| formula | case | method | remark | tensile surface stress along the 7.16 Å in-plane lattice vector (compression negative) [N/m] | τ_⊥ (surface stress normal to the 7.16 Å cell edge, tension positive) [N/m] | absolute shear surface stress along the 7.16 Å lattice vector [N/m] |
|---|---|---|---|---|---|---|
| a free-standing (101) film of 6 cation layers cut from tetragonal (P42/nmc) Hf0.5Zr0.5O2 | indexed on a 3.6 × 3.6 × 5.2 Å cell, Hf and Zr in alternate planes, bare | r2SCAN+rVV10 | not checked against measurements | 5.71 | 4.86 | 0.04 |